At the DFT-LDA level, a perovskite-type SrTiO3/SrZrO3 superlattice with (111) interfaces (2 and 2 cation planes in turn, stress-free, space group Pc, pseudocubic axes a ≤ b ≤ c) (remark: not checked against measurements; omits the quantum motion that keeps real SrTiO3 non-polar) shows a mean polar displacement Δ_Ti along a of 0.017 Å, an average Ti polar off-centering along b of 0.006 Å, a mean Ti polar displacement ⟨uc⟩ of 0.006 Å and a polarization P from ionic displacements and formal charges of 0.4 μC cm⁻². At the r²SCAN+rVV10 level, rutile TiO2 with 1 Pb_Ti and 1 V_O per 8-f.u. cell (lowest in energy of the arrangements tried, relaxed to σij = 0, Cm space group, indexed on the ideal rutile cell with a ≤ b) (remark: not checked against measurements; the rutile cell is partly reconstructed; undoped rutile TiO2 comes out much too soft; includes local shifts around the defects) shows a mean polar displacement Δ_Ti along a of 0.000 Å, an average Ti polar off-centering along b of 0.000 Å and a mean Ti polar displacement ⟨uc⟩ of 0.097 Å. At the DFT (PBEsol) level, rutile TiO2 ((111) film clamped to the lattice of RuO2, space group Cm, the ideal rutile cell's axes a ≤ b) (remark: not checked against measurements; its symmetry isn't settled; undoped rutile TiO2 comes out much too soft) shows a mean polar displacement Δ_Ti along a of 0.000 Å, an average Ti polar off-centering along b of 0.000 Å, a mean Ti polar displacement ⟨uc⟩ of 0.001 Å and a polarization P from ionic displacements and formal charges of 0.1 μC cm⁻². At the r²SCAN+rVV10 level, perovskite (SrTiO3)_8 containing 1 Ti-site Mg and 2 Sr-site La (lowest-energy configuration found, zero stress, space group P1, pseudocubic axes with a ≤ b ≤ c) (remark: not checked against measurements; functionals disagree on how polar it is; omits the quantum motion that keeps real SrTiO3 non-polar; includes local shifts around the defects) shows a mean polar displacement Δ_Ti along a of 0.023 Å, an average Ti polar off-centering along b of 0.030 Å and a mean Ti polar displacement ⟨uc⟩ of 0.036 Å. At the DFT-LDA level, perovskite SrTiO3 ((110) film clamped to the lattice of SrNbO3, space group Cc, pseudocubic axes a ≤ b) (remark: not checked against measurements; its symmetry isn't settled; omits the quantum motion that keeps real SrTiO3 non-polar) shows a mean polar displacement Δ_Ti along a of 0.067 Å, an average Ti polar off-centering along b of 0.067 Å and a mean Ti polar displacement ⟨uc⟩ of 0.123 Å. According to DFT-LDA, perovskite SrTiO3 with 1 In and 1 Ta both substituting for Ti per 4 formula units (lowest-energy configuration found, zero stress, space group P1, pseudocubic axes with a ≤ b ≤ c) (remark: not checked against measurements; omits the quantum motion that keeps real SrTiO3 non-polar; includes local shifts around the defects) has a mean polar displacement Δ_Ti along a of 0.056 Å, an average Ti polar off-centering along b of 0.046 Å and a mean Ti polar displacement ⟨uc⟩ of 0.005 Å. At the DFT-LDA level, perovskite BaTiO3 with 1 Ti replaced by Si in a supercell of 8 formula units (R3m, stress-free, axes apc ≤ bpc ≤ cpc) (remark: not checked against measurements; functionals give different space groups; includes local shifts around the defects) shows a mean polar displacement Δ_Ti along a of 0.063 Å, an average Ti polar off-centering along b of 0.063 Å and a mean Ti polar displacement ⟨uc⟩ of 0.063 Å. At the r²SCAN+rVV10 level, TiO2 (anatase, 8 f.u.) with Ti partially replaced by 2 Sc and 1 Mo (most stable of the configurations considered, cell and ions relaxed without stress, Cm (No. 8), a ≤ b along the ideal anatase axes) (remark: not checked against measurements; includes local shifts around the defects) shows a mean polar displacement Δ_Ti along a of 0.000 Å, an average Ti polar off-centering along b of 0.019 Å and a mean Ti polar displacement ⟨uc⟩ of 0.014 Å. According to DFT (PBEsol), rutile TiO2 with 2 Al for Ti and 1 O vacancy in 16 formula units (lowest arrangement found, (101) film at -1% biaxial strain, space group P1, the ideal rutile cell's axes) (remark: not checked against measurements; the rutile cell can't hold a distortion that may lower it; for one orientation of the dopants; undoped rutile TiO2 comes out much too soft; includes local shifts around the defects) has a mean polar displacement Δ_Ti along a of 0.036 Å, an average Ti polar off-centering along b of 0.035 Å and a mean Ti polar displacement ⟨uc⟩ of 0.011 Å. According to r²SCAN+rVV10, perovskite (SrTiO3)_8 containing 4 Sr-site Y and 4 Ti-site Al (single quasirandom supercell with P1 symmetry at zero stress, pseudocubic axes a, b, c from shortest to longest) (remark: not checked against measurements; omits the quantum motion that keeps real SrTiO3 non-polar; includes local shifts around the defects) has a mean polar displacement Δ_Ti along a of 0.005 Å, an average Ti polar off-centering along b of 0.009 Å and a mean Ti polar displacement ⟨uc⟩ of 0.017 Å. According to DFT (PBEsol), perovskite SrTiO3 with 3 Ba for Sr in 4 formula units (lowest arrangement found, (110) film at 0% biaxial strain, space group Pm, pseudocubic axes a ≤ b) (remark: not checked against measurements; for one orientation of the dopants; omits the quantum motion that keeps real SrTiO3 non-polar; includes local shifts around the defects) has a mean polar displacement Δ_Ti along a of 0.091 Å, an average Ti polar off-centering along b of 0.091 Å and a mean Ti polar displacement ⟨uc⟩ of 0.089 Å. At the DFT (PBEsol) level, perovskite SrTiO3 with 4 Sr replaced by Ca in a supercell of 8 formula units (single SQS, (110) film under -2% biaxial strain, space group Pm, pseudocubic axes a ≤ b) (remark: not checked against measurements; the perovskite cell's tilts and polarity may come from its cation order; for one orientation of the dopants; omits the quantum motion that keeps real SrTiO3 non-polar; includes local shifts around the defects) shows a mean polar displacement Δ_Ti along a of 0.028 Å, an average Ti polar off-centering along b of 0.141 Å and a mean Ti polar displacement ⟨uc⟩ of 0.000 Å. According to DFT (PBEsol), rutile-phase TiO2 containing 1 Ca and 2 Ta in place of Ti atoms per 16 formula units (stress-free P1 cell, most stable atomic arrangement found, axes from the ideal rutile unit cell (a ≤ b)) (remark: not checked against measurements; the rutile cell can't hold a distortion that may lower it; functionals disagree on how polar it is; undoped rutile TiO2 comes out much too soft; includes local shifts around the defects) has a mean polar displacement Δ_Ti along a of 0.034 Å, an average Ti polar off-centering along b of 0.031 Å and a mean Ti polar displacement ⟨uc⟩ of 0.042 Å. At the r²SCAN+rVV10 level, TiO2 (anatase, 16 f.u.) with Ti partially replaced by 1 Ga and 1 Ta (lowest-energy config. found, stress = 0, s.g. Pmm2, ideal-anatase axes a ≤ b) (remark: not checked against measurements; includes local shifts around the defects) shows a mean polar displacement Δ_Ti along a of 0.000 Å, an average Ti polar off-centering along b of 0.000 Å, a mean Ti polar displacement ⟨uc⟩ of 0.002 Å and a polarization P from ionic displacements and formal charges of 0.4 μC cm⁻². At the DFT (PBEsol) level, (Al, F) co-doped rutile TiO2 with 1 Al replacing Ti and 1 F replacing O in 8 formula units ((110) film commensurately strained to a RuO2 substrate, minimum-energy configuration among those examined, Cm symmetry, ideal rutile axes ordered a ≤ b) (remark: not checked against measurements; undoped rutile TiO2 comes out much too soft; includes local shifts around the defects) shows a mean polar displacement Δ_Ti along a of 0.013 Å, an average Ti polar off-centering along b of 0.013 Å and a mean Ti polar displacement ⟨uc⟩ of 0.153 Å. At the r²SCAN+rVV10 level, perovskite (SrTiO3)_4 containing 1 Ti-site Ta and 1 O-site N (lowest-energy configuration found, zero stress, space group P4, pseudocubic axes with a ≤ b ≤ c) (remark: not checked against measurements; omits the quantum motion that keeps real SrTiO3 non-polar; includes local shifts around the defects) shows a mean polar displacement Δ_Ti along a of 0.000 Å, an average Ti polar off-centering along b of 0.000 Å and a mean Ti polar displacement ⟨uc⟩ of 0.101 Å. At the r²SCAN+rVV10 level, perovskite SrTiO3 with 1 Ti replaced by Zr in a supercell of 4 formula units (epitaxial (111) film, misfit strain 0%, P1 symmetry, a ≤ b ≤ c in pseudocubic notation) (remark: not checked against measurements; for one orientation of the dopants; omits the quantum motion that keeps real SrTiO3 non-polar; includes local shifts around the defects) shows a mean polar displacement Δ_Ti along a of 0.044 Å, an average Ti polar off-centering along b of 0.042 Å and a mean Ti polar displacement ⟨uc⟩ of 0.083 Å. At the DFT-LDA level, rutile TiO2 with 1 Hf for Ti in 8 formula units ((110) film clamped to the lattice of MoO2, space group Cm, the ideal rutile cell's axes a ≤ b) (remark: not checked against measurements; for one orientation of the dopants; undoped rutile TiO2 comes out much too soft; includes local shifts around the defects) shows a mean polar displacement Δ_Ti along a of 0.030 Å, an average Ti polar off-centering along b of 0.030 Å and a mean Ti polar displacement ⟨uc⟩ of 0.001 Å. According to DFT-LDA, an anatase TiO2 supercell of 16 formula units with 2 Ti replaced by In and 1 O vacancy (most stable configuration found, fully relaxed, Pm symmetry, ideal anatase axes, a ≤ b) (remark: not checked against measurements; includes local shifts around the defects) has a mean polar displacement Δ_Ti along a of 0.000 Å, an average Ti polar off-centering along b of 0.014 Å, a mean Ti polar displacement ⟨uc⟩ of 0.025 Å and a polarization P from ionic displacements and formal charges of 4.3 μC cm⁻². According to DFT (PBEsol), oxygen-deficient Al-doped rutile TiO2 (4 Ti-site Al and 2 O vacancies in 8 f.u.) (stress-free P1 cell, most stable atomic arrangement found, axes from the ideal rutile unit cell (a ≤ b)) (remark: not checked against measurements; the rutile cell is probably only metastable; undoped rutile TiO2 comes out much too soft; includes local shifts around the defects) has a mean polar displacement Δ_Ti along a of 0.054 Å, an average Ti polar off-centering along b of 0.077 Å, a mean Ti polar displacement ⟨uc⟩ of 0.070 Å and a polarization P from ionic displacements and formal charges of 10.6 μC cm⁻². At the DFT-LDA level, rutile TiO2 with 6 Hf for Ti in 8 formula units (one quasi-random cell, stress-free, space group Cm, the ideal rutile cell's axes a ≤ b) (remark: not checked against measurements; undoped rutile TiO2 comes out much too soft; includes local shifts around the defects) shows a mean polar displacement Δ_Ti along a of 0.078 Å, an average Ti polar off-centering along b of 0.078 Å and a mean Ti polar displacement ⟨uc⟩ of 0.004 Å. According to DFT (PBEsol), SrTiO3 perovskite ((110) layer strained to match SrMoO3 in plane, space group P1, pseudocubic setting with a ≤ b) (remark: not checked against measurements; omits the quantum motion that keeps real SrTiO3 non-polar) has a mean polar displacement Δ_Ti along a of 0.070 Å, an average Ti polar off-centering along b of 0.072 Å and a mean Ti polar displacement ⟨uc⟩ of 0.094 Å. According to DFT-LDA, perovskite BaTiO3 with 1 Ca substituting for Ti and 1 O vacancy per 8 formula units (unstressed, most stable arrangement identified, Pm space group, pseudo-cubic notation with a ≤ b ≤ c) (remark: not checked against measurements; a lower form of the perovskite cell exists; functionals give different space groups; includes local shifts around the defects) has a mean polar displacement Δ_Ti along a of 0.000 Å, an average Ti polar off-centering along b of 0.047 Å and a mean Ti polar displacement ⟨uc⟩ of 0.057 Å. According to DFT-LDA, a perovskite-type SrTiO3/LaScO3 superlattice with (111) interfaces (cation planes per layer: 3 and 1 alternating, stress: 0, space group: P1, axes: pseudocubic, a ≤ b ≤ c) (remark: not checked against measurements; omits the quantum motion that keeps real SrTiO3 non-polar) has a mean polar displacement Δ_Ti along a of 0.030 Å, an average Ti polar off-centering along b of 0.028 Å and a mean Ti polar displacement ⟨uc⟩ of 0.028 Å. At the DFT (PBEsol) level, anatase TiO2:Si (3 Si_Ti per 8 f.u.) (one SQS realization, zero-stress geometry, s.g. P2, axes in the parent anatase setting with a ≤ b) (remark: not checked against measurements; includes local shifts around the defects) shows a mean polar displacement Δ_Ti along a of 0.000 Å, an average Ti polar off-centering along b of 0.000 Å, a mean Ti polar displacement ⟨uc⟩ of 0.000 Å and a polarization P from ionic displacements and formal charges of 0.1 μC cm⁻². According to DFT (PBEsol), anatase TiO2:Si (1 Si_Ti per 8 f.u.) ((101) film at +2% biaxial strain, space group Cm, the ideal anatase cell's axes) (remark: not checked against measurements; includes local shifts around the defects) has a mean polar displacement Δ_Ti along a of 0.004 Å, an average Ti polar off-centering along b of 0.000 Å, a mean Ti polar displacement ⟨uc⟩ of 0.010 Å and a polarization P from ionic displacements and formal charges of 1.6 μC cm⁻². According to r²SCAN+rVV10, perovskite (SrTiO3)_4 containing 1 Sr-site La and 1 Ti-site Al (lowest arrangement found, (111) film at -2% biaxial strain, space group P1, pseudocubic axes a ≤ b ≤ c) (remark: not checked against measurements; for one orientation of the dopants; omits the quantum motion that keeps real SrTiO3 non-polar; includes local shifts around the defects) has a mean polar displacement Δ_Ti along a of 0.004 Å, an average Ti polar off-centering along b of 0.003 Å and a mean Ti polar displacement ⟨uc⟩ of 0.006 Å. At the DFT (PBEsol) level, rutile TiO2 with 2 Ga for Ti and 1 O vacancy in 8 formula units (lowest arrangement found, (110) film at -2% biaxial strain, space group Cm, the ideal rutile cell's axes a ≤ b) (remark: not checked against measurements; for one orientation of the dopants; undoped rutile TiO2 comes out much too soft; includes local shifts around the defects) shows a mean polar displacement Δ_Ti along a of 0.064 Å, an average Ti polar off-centering along b of 0.064 Å and a mean Ti polar displacement ⟨uc⟩ of 0.078 Å. At the DFT (PBEsol) level, a perovskite-type SrTiO3/BaTiO3 superlattice with (111) interfaces (3 and 1 cation planes in turn, stress-free, space group Cm, pseudocubic axes a ≤ b ≤ c) (remark: not checked against measurements; its symmetry isn't settled; omits the quantum motion that keeps real SrTiO3 non-polar) shows a mean polar displacement Δ_Ti along a of 0.058 Å, an average Ti polar off-centering along b of 0.064 Å and a mean Ti polar displacement ⟨uc⟩ of 0.070 Å. According to r²SCAN+rVV10, an anatase TiO2 supercell of 24 formula units with 2 Ti replaced by La and 1 O vacancy (lowest-energy config. found, stress = 0, s.g. Pmm2, ideal-anatase axes a ≤ b) (remark: not checked against measurements; the anatase cell is partly reconstructed; an anion lies between two sites, so this means little; its symmetry isn't settled; includes local shifts around the defects) has a mean polar displacement Δ_Ti along a of 0.000 Å, an average Ti polar off-centering along b of 0.000 Å and a mean Ti polar displacement ⟨uc⟩ of 0.023 Å. At the r²SCAN+rVV10 level, BaTiO3 perovskite ((001) film coherently strained to SrVO3, space group P4mm, pseudocubic axes with a ≤ b) (remark: not checked against measurements) shows a mean polar displacement Δ_Ti along a of 0.000 Å, an average Ti polar off-centering along b of 0.000 Å and a mean Ti polar displacement ⟨uc⟩ of 0.318 Å. According to DFT (PBEsol), rutile TiO2 with 2 Er_Ti and 1 V_O per 8-f.u. cell (zero-stress geometry, most favorable configuration found, SG Imm2, directions from the ideal rutile cell, a ≤ b) (remark: not checked against measurements; undoped rutile TiO2 comes out much too soft; includes local shifts around the defects) has a mean polar displacement Δ_Ti along a of 0.079 Å, an average Ti polar off-centering along b of 0.079 Å, a mean Ti polar displacement ⟨uc⟩ of 0.000 Å and a polarization P from ionic displacements and formal charges of 10.1 μC cm⁻².